Within rVV10, SnHfTa₂S₈ [P2/m, #10] is found to have an average distance from the Ta site to its 6 nearest neighbors of 2.506 angstrom.
HfNb2TaC4 [P2/m] was studied in r²SCAN, where its average distance from the Ta site to its 6 nearest neighbors equals 2.242 angstrom.
Within HSE, Li₅TaO₅ [C2/m, #12] is found to have an average distance from the Ta site to its 6 nearest neighbors of 1.981 angstrom.
Ca2HfTaSb4 [P2/m] was studied in r²SCAN, where its average distance from the Ta site to its 6 nearest neighbors equals 2.860 angstrom.
Within r²SCAN, Ta4CN3 [P2/m] is found to have an average distance from the Ta site to its 6 nearest neighbors of 2.211 angstrom.